First-principles data

When a substrate-free film comprising 5 (111) cation planes of the cubic ZrO$_{2}$ crystal (P$\bar{4}$3m) (at -4.5% biaxial strain, bare, held to its symmetry) is calculated with r²SCAN on r²SCAN+rVV10 geometries (remark: not checked against measurements), the energy of the equally strained crystal that it was cut from relative to the bulk monoclinic (P21/c) phase without strain is 227.3 meV per cation.